Calculated properties

With DFT-PBEsol, we obtain for a neutral N-on-C antisite in Ta4CN in P-3m1 (24-atom cell) a near-Fermi-level density of states (DOS, window half-width ≈ 0.4 eV) of 0.373 states/eV per atom.
Calculations on HfZr$_5$N$_6$ in P$\bar{1}$ with DFT-r2SCAN yield a near-Fermi-level density of states (DOS, window half-width ≈ 0.4 eV) of 0.313 states/eV per atom.
Calculations on the V$_\text{Ni}^{0}$ defect in KNi$_2$Se$_2$ in I4/mmm (supercell size: 25 atoms) with DFT-PBEsol (remark: doubtful: the average over energy may be far from the value at the Fermi level itself, and can even change the other way) yield a near-Fermi-level density of states (DOS, window half-width ≈ 0.4 eV) of 1.046 states/eV per atom.
With r2SCAN+rVV10, we obtain for the B$_\text{i}^{0}$ defect in MgAl$_2$ in Cmmm (supercell size: 36 atoms) a near-Fermi-level density of states (DOS, window half-width ≈ 0.4 eV) of 0.362 states/eV per atom.
Calculations on SrPbZrRuO$_6$ in I$\bar{4}$ with DFT (LDA) yield a near-Fermi-level density of states (DOS, window half-width ≈ 0.4 eV) of 0.355 states/eV per atom, a degree of spin polarisation around E$_F$ of -41.30 % and a maximum spin magnetic moment on a single atom of 1.007 μB.
Calculations on the Hf$_\text{Ti}$ defect (site 3 of 3) in Ti$_3$Ta$_3$Al$_2$C$_4$ in P3m1 (1 out of 12) with DFT-PBEsol yield a near-Fermi-level density of states (DOS, window half-width ≈ 0.4 eV) of 0.335 states/eV per atom.
Calculations on the N$_\text{i}^{0}$ defect in TiTaNbC$_3$ in P3m1 (supercell size: 24 atoms) with DFT-PBE yield a near-Fermi-level density of states (DOS, window half-width ≈ 0.4 eV) of 0.309 states/eV per atom.
With DFT-r2SCAN, we obtain for Al substituting for Ir in IrO2 in P42/mnm (1 in 8) a near-Fermi-level density of states (DOS, window half-width ≈ 0.4 eV) of 0.445 states/eV per atom.
With rev-vdW-DF2, we obtain for TiPtSSe$_3$ in P3m1 a near-Fermi-level density of states (DOS, window half-width ≈ 0.4 eV) of 0.335 states/eV per atom.
Calculations on the Sb$_\text{Nb}$ defect in ordered Ta$_{0.5}$Nb$_{0.5}$C in P$\bar{3}$m1 (25% Sb-doped) with DFT-PBE yield a near-Fermi-level density of states (DOS, window half-width ≈ 0.4 eV) of 0.367 states/eV per atom.
Calculations on TaWC in P3m1 with MS2 yield a near-Fermi-level density of states (DOS, window half-width ≈ 0.4 eV) of 0.344 states/eV per atom.
With DFT-PBE, we obtain for the Bi$_\text{Ta}$ defect in TaWCN in Pmm2 (12.5% Bi-doped) a near-Fermi-level density of states (DOS, window half-width ≈ 0.4 eV) of 0.177 states/eV per atom.